DFT results

formula	space group	system	functional	remark	static ε$_{r}$	measured
Li$_{2}$Ga$_{2}$SeS$_{3}$	C2, no. 5	-	DFT (r2SCAN)	-	7.5	-
ScAlF$_{6}$	R$\bar{3}$, no. 148	-	DFT-PBEsol	-	6.0	-
Rb$_{2}$Pd$_{3}$Se$_{4}$	Fmmm, no. 69	-	r²SCAN+D3(BJ)	doubtful	10.0	-
MgZnTe$_{2}$	I$\bar{4}$2d, no. 122	-	DFT (r2SCAN)	-	8.8	-
moganite (SiO$_{2}$)	C2/c, no. 15	+1.5% biaxial strain in the (010) plane	DFT (r2SCAN)	-	4.3	unstrained SiO2 (amorphous): static permittivity 3.9 (298 K)
RbO$_{2}$Cl	Cmcm, no. 63	-	DFT (r2SCAN)	-	5.5	-
BaLaAgS$_{2}$Se	Cmcm, no. 63	-	DFT-PBEsol	-	15.9	-
Sr5Se2S2Te	Cm	-	DFT-PBEsol	-	12.7	-
BaSrMgMoO$_{6}$	F$\bar{4}$3m, no. 216	at 15 GPa	DFT-PBEsol	-	21.5	-
Be$_{2}$Sn$_{2}$P$_{3}$As	C2, no. 5	-	DFT (r2SCAN)	doubtful	12.2	-
Sr$_{2}$La$_{2}$Ag$_{2}$Se$_{3}$S$_{3}$	Cm, no. 8	-	DFT-PBEsol	doubtful	16.9	-
CsInBr3	Imm2	-4.5% biaxial strain in the (001) plane, other dimensions held	DFT (r2SCAN)	-	4.8	-
monoclinic BeMg3SeTeS2	Cm	+1.6% uniaxial strain along [010]	DFT-PBEsol	-	7.9	-
SrZnB$_{2}$O$_{5}$	C2, no. 5	-	DFT-PBEsol	-	8.5	-
MgBe$_{2}$ZnS$_{4}$	P$\bar{4}$2m, no. 111	-	r²SCAN+D3(BJ)-ATM	-	7.6	-
shcherbinaite (V$_{2}$O$_{5}$)	-	+1% biaxial strain in the (001) plane	DFT-PBEsol	doubtful: two programs disagree under PBEsol	20.3	unstrained V2O5 (Pmmn): static permittivity 14
ZrMo$_{2}$O$_{8}$	Pmn2$_{1}$, no. 31	-	DFT (r2SCAN)	-	11.8	-
ZrGeO$_{4}$	Cmmm, no. 65	-	DFT-PBEsol	-	24.4	-
SrAl$_{4}$O$_{7}$	C2/c, no. 15	+1% biaxial strain in the (001) plane	DFT (r2SCAN)	-	7.4	-
SrBi$_{2}$ZrO$_{6}$	R3, no. 146	at 6 GPa	DFT (r2SCAN)	-	33.0	-
NaLiGa$_{2}$Te$_{4}$	I$\bar{4}$, no. 82	-	r²SCAN+D3(BJ)	-	8.9	-
alpha-B	-	-	DFT (r2SCAN)	-	9.2	B (phase not stated): static permittivity 12 (approximate)
Na$_{3}$AlP$_{2}$	Ibam, no. 72	-	DFT (r2SCAN)	-	14.9	-
KRbTiF4Cl2	Cm	-	r²SCAN+D3(BJ)-ATM	-	7.3	-